{"formula": "extra Sc atom in porous organosilicate glass (SiCOH) with two methyl groups to three Si", "case": "net charge +1, mean of the cells", "xc": "r2SCAN+rVV10 on r2SCAN geometries", "remark": "not checked against measurements; the glass is a bond-switching model; a lower path may be missing; a saddle is unconfirmed", "effective migration barrier over 10 Å, measured from the lowest site [eV]": 3.03}
{"formula": "Rh interstitial in a-MgSiO3", "case": "net charge 0, mean of the cells", "xc": "PBEsol on r2SCAN geometries", "remark": "not checked against measurements; a learned potential made the glass", "effective migration barrier over 10 Å, measured from the lowest site [eV]": 1.50}
{"formula": "Y interstitial in a-In2O3", "case": "net charge +3, mean of the cells", "xc": "HSE06 on r2SCAN geometries", "remark": "not checked against measurements; a learned potential made the glass", "effective migration barrier over 10 Å, measured from the lowest site [eV]": 3.76}
{"formula": "one excess W atom in hydrogenated a-SiCN at 21 at.% H", "case": "net charge 0, mean of the cells", "xc": "DD-PBE0 on r2SCAN geometries", "remark": "not checked against measurements; the glass is a bond-switching model; the guest binds to a flaw of the glass in some cells; a lower path may be missing; the glass settles at the lowest site, which raises the barrier", "effective migration barrier over 10 Å, measured from the lowest site [eV]": 5.44}
{"formula": "interstitial La impurity in hydrogenated silicon nitride dielectric (amorphous SiN:H, [H] = 20 at.%)", "case": "net charge +1, mean of the cells", "xc": "DD-PBE0 on r2SCAN geometries", "remark": "not checked against measurements; the glass is a bond-switching model; a lower path may be missing; the guest binds to a flaw of the glass in some cells", "effective migration barrier over 10 Å, measured from the lowest site [eV]": 4.62}
{"formula": "an extra La atom in amorphous Nb2O5", "case": "charge +3, mean over cells", "xc": "PBEsol on r2SCAN geometries", "remark": "not checked against measurements; a learned potential made the glass; a lower path may be missing; the glass settles at the lowest site, which raises the barrier", "effective migration barrier over 10 Å, measured from the lowest site [eV]": 2.70}
{"formula": "Au interstitial in a-InGaZnO4", "case": "net charge +1, mean of the cells", "xc": "PBEsol on r2SCAN geometries", "remark": "not checked against measurements; a learned potential made the glass", "effective migration barrier over 10 Å, measured from the lowest site [eV]": 2.35}
{"formula": "Na interstitial in a-GeSe", "case": "net charge +1, mean of the cells", "xc": "r2SCAN", "remark": "not checked against measurements; a learned potential made the glass", "effective migration barrier over 10 Å, measured from the lowest site [eV]": 0.74}
{"formula": "interstitial Tl atom in fluorinated silicate glass (SiOF) containing 7% F", "case": "net charge +1, mean of the cells", "xc": "DD-PBE0 on r2SCAN geometries", "remark": "not checked against measurements; the glass is a bond-switching model", "effective migration barrier over 10 Å, measured from the lowest site [eV]": 1.24}
{"formula": "Mo interstitial in a-Al2SiO5", "case": "net charge 0, mean of the cells", "xc": "r2SCAN", "remark": "not checked against measurements; a learned potential made the glass; an electronic state is unsure; may be too low, as a lower state was found; a lower path may be missing", "effective migration barrier over 10 Å, measured from the lowest site [eV]": 2.27}
{"formula": "Tl interstitial in a-Al2O3", "case": "net charge +1, mean of the cells", "xc": "DD-PBE0 on r2SCAN geometries", "remark": "not checked against measurements; a learned potential made the glass; a lower path may be missing; the glass settles at the lowest site, which raises the barrier", "effective migration barrier over 10 Å, measured from the lowest site [eV]": 4.58}
{"formula": "an extra Sn atom in organosilicate glass (SiCOH) with one methyl group to three Si", "case": "charge 0, mean over cells", "xc": "r2SCAN+rVV10 on r2SCAN geometries", "remark": "not checked against measurements; the glass is a bond-switching model; an electronic state is unsure", "effective migration barrier over 10 Å, measured from the lowest site [eV]": 2.06}
{"formula": "excess Ni atom in BPSG with B:P:Si = 3:2:14", "case": "net charge 0, mean of the cells", "xc": "DD-PBE0 on r2SCAN geometries", "remark": "not checked against measurements; the glass is a bond-switching model; an electronic state is unsure", "effective migration barrier over 10 Å, measured from the lowest site [eV]": 2.18}
{"formula": "Ti interstitial in a-LaAlO3", "case": "net charge +1, mean of the cells", "xc": "DD-PBE0 on r2SCAN geometries", "remark": "not checked against measurements; a learned potential made the glass; charge or spin leaves the guest in some cells; an electronic state is unsure", "effective migration barrier over 10 Å, measured from the lowest site [eV]": 2.98}
{"formula": "Ir interstitial in a-MgSiO3", "case": "net charge 0, mean of the cells", "xc": "r2SCAN+rVV10 on r2SCAN geometries", "remark": "not checked against measurements; a learned potential made the glass", "effective migration barrier over 10 Å, measured from the lowest site [eV]": 2.35}
{"formula": "an extra Li atom in amorphous HfSiO4", "case": "charge +1, mean over cells", "xc": "DD-PBE0 on r2SCAN geometries", "remark": "not checked against measurements; a learned potential made the glass", "effective migration barrier over 10 Å, measured from the lowest site [eV]": 0.97}
{"formula": "an extra Mo atom in amorphous Y2O3", "case": "charge +3, mean over cells", "xc": "r2SCAN", "remark": "not checked against measurements; a learned potential made the glass; a lower path may be missing; the glass settles at the lowest site, which raises the barrier", "effective migration barrier over 10 Å, measured from the lowest site [eV]": 4.53}
{"formula": "an extra Co atom in amorphous LaAlO3", "case": "charge 0, mean over cells", "xc": "HSE06 on r2SCAN geometries", "remark": "not checked against measurements; a learned potential made the glass", "effective migration barrier over 10 Å, measured from the lowest site [eV]": 1.60}
{"formula": "Ni interstitial in a-Zn2SiO4", "case": "net charge 0, mean of the cells", "xc": "HSE06 on r2SCAN geometries", "remark": "not checked against measurements; a learned potential made the glass; an electronic state is unsure; charge or spin leaves the guest in some cells", "effective migration barrier over 10 Å, measured from the lowest site [eV]": 1.94}
{"formula": "one excess Ir atom in hydrogenated a-SiCN at 21 at.% H", "case": "net charge 0, mean of the cells", "xc": "PBEsol on r2SCAN geometries", "remark": "not checked against measurements; the glass is a bond-switching model; charge or spin leaves the guest in some cells; the guest binds to a flaw of the glass in some cells; the glass settles at the lowest site, which raises the barrier; a lower path may be missing", "effective migration barrier over 10 Å, measured from the lowest site [eV]": 4.43}
{"formula": "an extra Ga atom in amorphous Ga2O3", "case": "charge +3, mean over cells", "xc": "HSE06 on r2SCAN geometries", "remark": "not checked against measurements; a learned potential made the glass; a lower path may be missing", "effective migration barrier over 10 Å, measured from the lowest site [eV]": 3.23}
{"formula": "Ru interstitial in a-WO3", "case": "net charge +3, mean of the cells", "xc": "r2SCAN+rVV10 on r2SCAN geometries", "remark": "not checked against measurements; a learned potential made the glass; a lower path may be missing; the glass settles at the lowest site, which raises the barrier", "effective migration barrier over 10 Å, measured from the lowest site [eV]": 2.75}
{"formula": "Ir interstitial in a-Al2SiO5", "case": "net charge 0, mean of the cells", "xc": "r2SCAN+rVV10 on r2SCAN geometries", "remark": "not checked against measurements; a learned potential made the glass", "effective migration barrier over 10 Å, measured from the lowest site [eV]": 2.27}
{"formula": "Sn interstitial in a-Ta3N5", "case": "net charge +4, mean of the cells", "xc": "PBEsol on r2SCAN geometries", "remark": "not checked against measurements; a learned potential made the glass", "effective migration barrier over 10 Å, measured from the lowest site [eV]": 4.78}